First-principles data

DyFe5P3 (Pnma); r²SCAN; density of electronic states at εF: 0.46 per eV per atom
TiWMn2 (P4/mmm); r²SCAN; density of electronic states at εF: 0.24 per eV per atom
SrGaGe (Imm2); r²SCAN; density of electronic states at εF: 0.37 per eV per atom
SrAgGaAl2 (Imm2); r²SCAN; density of electronic states at εF: 0.34 per eV per atom
NbPdPt (Imm2); r²SCAN; density of electronic states at εF: 0.58 per eV per atom
Ca2RhAu3Ga4 (P-4m2); r²SCAN; density of electronic states at εF: 0.33 per eV per atom
Mg2Au6Sn (C2/m); r²SCAN; density of electronic states at εF: 0.28 per eV per atom
ZrNiIn5 (P4/mmm); r²SCAN; density of electronic states at εF: 0.44 per eV per atom